{"compound": "InP2RbS7", "space_group": "C2, no. 5", "method": "r²SCAN+rVV10", "electron eff. mass (20° off the (100) normal) [m_e]": 1.4, "electron effective mass along b [m_e]": 1.6, "electron mass 20° off the c-axis [m_e]": 4.7}
{"compound": "Gd4O4Se4V", "space_group": "C2/m, no. 12", "method": "r²SCAN", "electron effective mass along b [m_e]": 7.0, "electron mass 5° off the c-axis [m_e]": 16}
{"compound": "HPSe3Tl", "space_group": "C2/m, no. 12", "method": "r²SCAN+rVV10", "electron effective mass along b [m_e]": 0.24, "electron m* (∥ a) [m_e]": 0.26, "electron effective mass perpendicular to the ab plane [m_e]": 1.2}
{"compound": "BeCl6Na4", "space_group": "Cc, no. 9", "method": "r²SCAN+rVV10", "electron mass 16° off the c-axis [m_e]": 0.45, "conduction-band effective mass normal to that direction [m_e]": 0.46}
{"compound": "InAlVF6", "space_group": "P312", "method": "r²SCAN+U", "m_e* (∥ ab) [m_e]": 0.77, "electron effective mass along [001] [m_e]": 1.6}
{"compound": "RbCrS2", "space_group": "R-3m", "method": "r²SCAN", "m_e* (∥ ab) [m_e]": 0.53, "electron effective mass along [001] [m_e]": 1.0}
{"compound": "C29H28O4", "space_group": "I-4, no. 82", "method": "r²SCAN+rVV10", "electron effective mass along [001] [m_e]": 2.7}
{"compound": "RbMgMoCl6", "space_group": "P312", "method": "r²SCAN+U+rVV10", "m_e* (∥ ab) [m_e]": 9.2, "electron effective mass along [001] [m_e]": 4.6}
{"compound": "Na4O5Pu", "space_group": "I4/m, no. 87", "method": "r²SCAN", "electron effective mass along [001] [m_e]": 5.5}
{"compound": "CaBi2O4", "space_group": "Fdd2", "method": "r²SCAN", "electron effective mass along b [m_e]": 0.46, "electron effective mass along [001] [m_e]": 0.65, "electron m* (∥ a) [m_e]": 0.67}
{"compound": "K2MnS6Zr2", "space_group": "C2/m, no. 12", "method": "r²SCAN+rVV10", "electron effective mass at 2° from the a axis [m_e]": 0.76, "electron effective mass along b [m_e]": 0.94, "m_e* (2° from c*) [m_e]": 2.4}
{"compound": "Na5YW4O16", "space_group": "I41/a", "method": "r²SCAN", "m_e* (∥ ab) [m_e]": 4.4, "electron effective mass along [001] [m_e]": 8.7}
{"compound": "Rb4KH5", "space_group": "Immm", "method": "r²SCAN+rVV10", "electron m* (∥ a) [m_e]": 0.46, "electron effective mass along b [m_e]": 0.51, "electron effective mass along [001] [m_e]": 0.65}
{"compound": "K6U5V2O23", "space_group": "P21/c", "method": "r²SCAN", "electron effective mass along [001] [m_e]": 20}
{"compound": "C2NaO6Ru", "space_group": "R-3, no. 148", "method": "r²SCAN", "m_e* (∥ ab) [m_e]": 6.2}
{"compound": "BeN2Sn", "space_group": "I-42d, no. 122", "method": "r²SCAN", "m_e* (∥ ab) [m_e]": 0.21, "electron effective mass along [001] [m_e]": 0.26}
{"compound": "CsI2Br", "space_group": "Pnma", "method": "r²SCAN+rVV10", "electron m* (∥ a) [m_e]": 1.3, "electron effective mass along [001] [m_e]": 2.7, "electron effective mass along b [m_e]": 5.7}
{"compound": "F4NiSr", "space_group": "Cmcm, no. 63", "method": "r²SCAN+U", "electron m* (∥ a) [m_e]": 5.1, "electron effective mass along [001] [m_e]": 12}
{"compound": "CaV2O6", "space_group": "C2/m", "method": "r²SCAN", "electron effective mass along b [m_e]": 1.4, "electron eff. mass (16° off the (100) normal) [m_e]": 3.6, "electron mass 16° off the c-axis [m_e]": 27}
{"compound": "ClLuSe", "space_group": "Pmmn, no. 59", "method": "r²SCAN+rVV10", "electron m* (∥ a) [m_e]": 0.84, "electron effective mass along b [m_e]": 1.0, "electron effective mass along [001] [m_e]": 1.4}
{"compound": "apatite-type Ca5FO12V3", "method": "r²SCAN", "m_e* (∥ ab) [m_e]": 27, "electron effective mass along [001] [m_e]": 5.6}
{"compound": "F5Li3Ni3O3", "space_group": "Cm, no. 8", "method": "r²SCAN+U", "electron effective mass along b [m_e]": 0.74, "electron mass 3° off the c-axis [m_e]": 2.2, "electron eff. mass (3° off the (100) normal) [m_e]": 37}
{"compound": "CeSb3S6", "space_group": "P21/m", "method": "r²SCAN+rVV10", "electron effective mass along b [m_e]": 0.29, "electron effective mass perpendicular to the ab plane [m_e]": 0.67, "electron m* (∥ a) [m_e]": 4.4}
{"compound": "LaZr2F11", "space_group": "Ibam", "method": "r²SCAN", "electron m* (∥ a) [m_e]": 2.1, "electron effective mass along b [m_e]": 2.4}